Calculated properties

PBE+D3(BJ) predicts that hexagonal Ba$_{2}$CuTe$_{3}$ [No. 174] has a density of states at the Fermi level of 1.468 states/eV per atom.
r²SCAN predicts that tetragonal CaCr$_{2}$F$_{8}$ [No. 97] has a magnetic moment of 0.55 μB/atom.
r2SCAN+rVV10 gives orthorhombic SnO [No. 31] ((010) biaxial strain, ε = -1%) a hole mass (harmonic mean over directions) of 0.751 m_e, an energy relative to the unstrained cell of 0.969 meV/atom and a mean in-plane stress, positive in tension of -0.840 GPa.
PBE+D3(BJ) gives HfSnSe4 [C2/m] a volume of 25.2 Å³/atom.
MACE-MPA-0 (machine-learned potential) predicts that hexagonal Zr$_{2}$InSi [No. 194] has an elastic constant C44 of 78.62 GPa, a Poisson's ratio (Hill average) of 0.306, a longitudinal speed of sound in a polycrystal of 5.040 km/s, a transverse speed of sound in a polycrystal of 2.663 km/s and an elastic Debye temperature of 314.2 K.
GGA-PBE predicts that HfNb5N6 [C2/m] has a formation energy of -1.11 eV/atom.
WC gives monoclinic BaC$_{2}$ [No. 15] a volume of 22.6 Å³/atom.
GGA-PBE gives rhombohedral Fe$_{4}$GeSi$_{3}$ [No. 146] ((0001) biaxial strain, ε = +1%) a volume of 11.7 Å³/atom.